Simulation summary

| crystal | system | theory | remark | ⁶⁷Zn quadrupolar coupling constant C_Q [MHz] |
|---|---|---|---|---|
| amorphous indium-zinc oxide (1:1 In:Zn) | Zn atom (bonded to 4 O at 1.91 to 2.06 Å), defect-free, melt-quenched sample 4 | r²SCAN with semicore states | such values missed their lab check; a learned potential made the glass | 23.3 |
| amorphous indium-zinc oxide (1:3 In:Zn) | Zn atom (bonded to 4 O; to 5 O without the defect; 2.70 Å from the defect) at an O vacancy holding two H (charge +2; as one H on metal and a hydroxyl; the missing O was bonded to 1 In and 3 Zn; nearest metals Zn at 1.9 Å, Zn at 1.9 Å, In at 2.4 Å, Zn at 2.5 Å and Zn at 3.0 Å) | HSE06 on r²SCAN geometries | such values missed their lab check; a learned potential made the glass | 20.8 |